Formula & Space group & System & Method & Remark & Result \\
\hline
rhombohedral La$_2$NiRh$_3$ & No. 166 & - & r2SCAN & - & density of states within about 0.4 eV of the Fermi level 0.594 states/eV per atom \\
trigonal IrYZn & No. 157 & cadmium substitutional on zinc ($\mathrm{Cd_{Zn}}$), substitution level 1/9 & r2SCAN & - & lattice constant a 7.128 Å; lattice constant c 3.914 Å; mean distance from the doped site to its 12 nearest neighbours 3.030 Å; change in volume per atom 1.196 % \\
tetragonal GaPTa$_4$ & No. 124 & zinc substitutional on gallium ($\mathrm{Zn_{Ga}}$), substitution level 1/4 & SOGGA & doubtful: it includes the strain energy of another functional's geometry & substitution energy 0.64 eV \\
rhombohedral ClCsO$_3$ & No. 160 & (11-20) surface, film 6.3 angstroms in thickness & r2SCAN & - & electron affinity 0.58 eV \\
orthorhombic C$_3$Hf$_4$N$_3$Zr$_2$ & No. 25 & neutral hafnium-site vacancy ($\mathrm{V_{Hf}}$) (site 4 of 4), simulation box of 24 atoms & HSE06 & - & density of states within about 0.4 eV of the Fermi level 0.115 states/eV per atom \\
rhombohedral Bi$_2$Se$_2$Te & No. 160 & nanosheet, 1L nanosheet & r2SCAN+rVV10 & doubtful & ionization energy 5.65 eV \\
trigonal GeSiV & No. 151 & - & PBEsol+DMFT & - & largest lasting moment of a d shell in the paramagnet 0.260 μB; largest instantaneous moment of a d shell 1.865 μB; mass enhancement of the quasiparticles 1.256 \\
tetragonal Al$_2$SnTe & No. 122 & bismuth substitutional on tin ($\mathrm{Bi_{Sn}}$), substitution level 1/8 & PBEsol & - & calculated widest gap near the Fermi level 0.825 eV; calculated gap between filled and empty levels 0.000 eV \\
monoclinic BeLiN & No. 14 & (001) surface, film 9.4 angstroms in thickness & N12 & - & ionization energy 4.82 eV \\
hexagonal perovskite Ba$_5$Nb$_4$O$_{15}$ & - & gallium substitutional on niobium ($\mathrm{Ga_{Nb}}$) (3-fold site), substitution level 1/4 & PBEsol & - & net spin moment of the cell 2 μB; largest spin moment on one atom 0.576 μB \\
tetragonal AsGaIn$_2$Sb$_2$ & No. 115 & neutral indium-on-gallium antisite ($\mathrm{In_{Ga}}$), simulation box of 24 atoms & HSE06 & - & calculated widest gap near the Fermi level 0.253 eV; calculated gap between filled and empty levels 0.253 eV \\
orthorhombic ordered Hg$_{0.5}$Zn$_{0.5}$S & No. 33 & (100) surface, film 10.2 angstroms in thickness & r2SCAN & - & surface energy 0.33 J/m2 \\
rhombohedral As$_2$Ge$_2$Sr & No. 166 & nanosheet, 1L nanosheet & rev-vdW-DF2 & - & formation energy -0.32 eV/atom \\
MgZn2P2 & C2/m & - & HSE06 & - & calculated band gap 1.24 eV \\
tetragonal Nb$_2$TaW$_5$ & No. 139 & molybdenum substitutional on tantalum ($\mathrm{Mo_{Ta}}$), substitution level 1/4 & r2SCAN & - & lattice constant a 4.535 Å; lattice constant c 12.82 Å; mean distance from the doped site to its 8 nearest neighbours 2.748 Å; change in volume per atom -0.338 % \\
Sr2Ca6Ir & Fm-3m & (111) surface, 19.5 Å film & r2SCAN & - & work function 2.75 eV \\